Computed values

With PET-OMat-S (machine-learned potential), we obtain for a neutral V_Fe center in LaFeSi3 (I4mm) (25-atom supercell, referenced to the pure elements) a ΔEf of 2.05 eV.
Calculations on a neutral Au_Pd center in PdAuAg4 (C2/m) (36-atom supercell, referenced to the pure elements) with PET-OMat-S (machine-learned potential) yield a ΔEf of 0.11 eV.
Calculations on a neutral W vacancy (site 1 of 2) in Ti2W3N5 (P-6m2) (40-atom cell, from the pure elements) with DFT (PBEsol) yield a ΔEf of 3.00 eV.
Calculations on a neutral Cu interstitial in CuMnTe2 (P-4m2) (32-atom cell, from the pure elements) with DFT (PBEsol) yield a ΔEf of -0.07 eV.
With hybrid DFT (HSE06), we obtain for a neutral Ca vacancy in CaFe2Al3 (Cmcm) (24-atom cell, from the pure elements) (remark: doubtful: it includes the strain energy of another functional's geometry) a ΔEf of 2.55 eV.
With r2SCAN-L, we obtain for a neutral V_Pb center (site 2 of 3) in Pb3CdSn3Te7 (P1) (28-atom supercell, referenced to the pure elements) (remark: doubtful: it includes the strain energy of another functional's geometry) a ΔEf of 1.33 eV.
Calculations on a neutral B vacancy (site 1 of 3) in BaYB12 (P4/mmm) (28-atom cell, from the pure elements) with optPBE-vdW yield a ΔEf of 4.03 eV.
Calculations on a neutral V_Ta center in Ta4Nb (I4/m) (25-atom supercell, Nb-rich conditions) with DFT (PBEsol) yield a ΔEf of 3.28 eV.
Calculations on a neutral V_Sn center (site 1 of 5) in Sn5S6Se4 (P3m1) (45-atom supercell, referenced to the pure elements) with HSE06+D3(BJ) (remark: doubtful: it includes the strain energy of another functional's geometry) yield a ΔEf of 5.60 eV.
With hybrid DFT (HSE06), we obtain for a neutral V_Ag center (site 1 of 3) in LaAg6Al6 (C2/m) (26-atom supercell, referenced to the pure elements) (remark: doubtful: it includes the strain energy of another functional's geometry) a ΔEf of 0.72 eV.
Calculations on a neutral Pt_Hf center in Hf2TiPt9 (P4/mmm) (48-atom supercell, referenced to the pure elements) with PET-OMat-S (machine-learned potential) yield a ΔEf of 3.64 eV.
With PET-MAD-S 1.6 (machine-learned potential), we obtain for a neutral In_Ba center in BaZnIn3 (I4mm) (25-atom supercell, referenced to the pure elements) a ΔEf of 3.10 eV.
With DFT (r2SCAN), we obtain for a neutral Ba vacancy in Na2Ba2UO2S4 (P-1) (44-atom cell, from the pure elements) a ΔEf of 6.75 eV.
Calculations on a neutral Cu vacancy (site 4 of 7) in Pd2Cu13 (P-1) (30-atom cell, Cu-rich) with BEEF-vdW (remark: doubtful: it includes the strain energy of another functional's geometry) yield a ΔEf of 0.79 eV.
With PET-MAD-S 1.6 (machine-learned potential), we obtain for a neutral Ag_In center (next to 3 Ag and 6 In) in Au3Ag3In2 (P3m1) (32-atom supercell, referenced to the pure elements) a ΔEf of -0.35 eV.
Calculations on a neutral V_Nb center in Sr2LaNbN4 (Pmn2_1) (32-atom supercell, referenced to the pure elements) with DFT (r2SCAN) yield a ΔEf of 13.10 eV.
With r2SCAN+SOC, we obtain for a neutral Hf_Nb center (site 1 of 3) in HfNb3WC5 (R3m) (40-atom supercell, referenced to the pure elements) a ΔEf of -1.21 eV.
Calculations on a neutral Se-on-Pd antisite in Pd2Se3 (R-3c) (30-atom cell, Se-rich) with DFT (PBEsol) yield a ΔEf of 0.85 eV.
Calculations on a neutral As vacancy (3-fold site) in Ba2SrIn2As4 (P-1) (36-atom cell, from the pure elements) with MACE-MPA-0+D3(BJ) (machine-learned potential) yield a ΔEf of 1.69 eV.
Calculations on a neutral Xe_i center in NiAu2Sb6 (P-31m) (27-atom supercell, referenced to the pure elements) with DFT (PBEsol) yield a ΔEf of 3.13 eV.
With GAM, we obtain for a neutral Mn-on-S antisite in MnS2O6F2 (P-3) (33-atom cell, from the pure elements) (remark: doubtful: it includes the strain energy of another functional's geometry) a ΔEf of 2.12 eV.
Calculations on a neutral V_In center (site 1 of 3) in In3GaS4 (Pm) (32-atom supercell, referenced to the pure elements) with AM05 (remark: doubtful: it includes the strain energy of another functional's geometry) yield a ΔEf of 3.48 eV.
With MACE-MPA-0 (machine-learned potential), we obtain for a neutral V_Pb center in PbNbO3 (Pm-3m) (40-atom supercell, referenced to the pure elements) a ΔEf of -1.58 eV.
With WC, we obtain for a neutral Ge_Si center in Mg2GeSi2O8 (C2/m) (26-atom supercell, referenced to the pure elements) (remark: doubtful: it includes the strain energy of another functional's geometry) a ΔEf of 3.19 eV.